Crystal & Space group & System & Method & Remark & Result \\
\hline
Cs6Cu2SO & P-3m1 & - & DFT (r2SCAN) & doubtful: it includes the strain energy of another functional's geometry & formation energy from the elements -0.45 eV per atom \\
ScN (scandium mononitride) & R$\bar{3}$m, No. 166 & O replacing N, doped with 6.25% oxygen and biaxially strained by +2% in the (111) plane & DFT (LDA) & - & computed HOMO-LUMO energy gap ΔE$_{HL}$ 0.000 eV \\
Zn$_3$CdS$_2$Se$_2$ & P3m1, No. 156 & - & PET-OMat-S+D3(BJ) (machine-learned potential) & - & elastic stiffness coefficient c$_{44}$ 21.00 GPa \\
CdI2-type FeBr2 & P-3m1 & sheet, 2 layers & DFT-PBEsol & - & net spin moment 1.33 μB per atom \\